Simulation summary

When the copper (111) surface with adsorbed NO (0.9 nm² cell) is calculated with r²SCAN+rVV10//rev-vdW-DF2 (remark: lies above a mixture of thinner and denser layers in rev-vdW-DF2), the average adsorption energy per adsorbate at a coverage of 15.5 nm⁻² (negative if bound) is -1.02 eV.

We ran rev-vdW-DF2 on adsorbed layer of Br atoms on W(110) (1.14 nm² cell) and found that its mean formation energy per adsorbate at 8.8 per nm², against Br₂(g) is -2.25 eV and its mean formation energy per adsorbate at 10.5 per nm², against Br₂(g) is -1.98 eV.

We ran PBEsol on HSE06 geometries on the complex formed by H at an interstitial site and O-site N in argutite (germanium dioxide) (charge +1, spin 1/2, about Cs symmetry, nucleus: O with 3 Ge at 1.88 to 1.91 Å, 2.68 Å from the atom with the most spin, mean of 2 alike) and found that its isotropic ¹⁷O hyperfine constant A_iso is -1.07 MHz, its ¹⁷O dipolar hyperfine coupling T (A∥ = a_iso + 2T) is -4.16 MHz, its ¹⁷O quadrupolar coupling constant CQ is 7.30 MHz and its atomic spin population (Voronoi partitioning) is 0.022 electrons.

When Ga-site Cr in ordered Ga₀.₁₂₅Al₀.₈₇₅N (space group #8) (an ordered alloy) is calculated with DD-RSH-CAM (remark: this method missed its lab check on levels), the 0–0 transition energy for electron capture starting from charge state +1 is 3.54 eV, the structural relaxation energy after a defect of charge +1 captures an electron is 1.01 eV, the mean phonon energy Eph for capture of an electron by the +1 charge state is 95 meV, the Huang–Rhys factor (lower bound) for electron capture in the +1 charge state is 10.6, the classical ΔEb for nonradiative electron capture at charge +1 is 1.57 eV and the vertical emission energy for radiative electron capture by the +1 state is 2.52 eV.

When gaseous RuO4 (name: ruthenium tetroxide) is calculated with binary-encounter-Bethe (BEB) theory on Hartree-Fock orbitals with an ωB97M-V threshold (remark: not checked against measurements; its ionization threshold is unsure; Hartree-Fock's electronic state may differ from DFT's), the ⟨σ_ion v⟩ for Maxwellian electrons at kT_e = 2 eV is 5.4e-17 m³/s, the ⟨σ_ion v⟩ for Maxwellian electrons at kT_e = 3 eV is 6.7e-16 m³/s, the ⟨σ_ion v⟩ for Maxwellian electrons at kT_e = 5 eV is 6.1e-15 m³/s and the ⟨σ_ion v⟩ for Maxwellian electrons at kT_e = 10 eV is 4.1e-14 m³/s.

We ran optB88-vdW//rev-vdW-DF2 on the reaction Ru(EtCp)2* → Ru(EtCp)* + (EtCp)* on Ru(10-11) (remark: the same calculation in rev-vdW-DF2 missed its lab check; the saddle is mainly another motion than the bond's breaking) and found that its forward activation barrier from the adsorbed reactant is 1.33 eV and its saddle-point energy with respect to the gaseous reactant is -0.28 eV.

We ran HSE06 on r²SCAN geometries on the recoil ejection of SiF from the surface of (111)-oriented Si slab terminated with one H per top atom and then given 2.6 F-for-H substitutions per nm² (kick along the outward normal to the group SiF as a whole, which has 3 Si-Si bonds to the surface and whose Si lies 1.62 Å below the highest atom, 1.15 nm² cell at 0 K) (remark: the same calculation in r2SCAN missed its lab check on differences between elements' cohesive energies) and found that its rigid separation energy of neutral SiF from the surface (no atoms relaxed) is 6.39 eV.

We ran r²SCAN+rVV10 on the reaction O-H* + HfCl4 → O-HfCl3* + HCl at a full inhibitor layer of benzotriazole (bound by benzotriazole + OH* → C6H4N3* + H2O; 2.1 per nm²), less one molecule per cell, on amorphous SiO₂ surface with an OH density of 4.1 nm⁻² (1.45 nm² cell) (remark: one patch of a glass that a learned potential made; the reference layer relaxed to a lower form; the slab has a lower form) and found that its reacting H–Cl bond distance at the saddle point is 1.38 Å, its reacting Hf–O bond distance at the saddle point is 2.04 Å, its reacting O–H bond distance at the saddle point is 1.49 Å and its reacting Hf–Cl bond distance at the saddle point is 2.79 Å.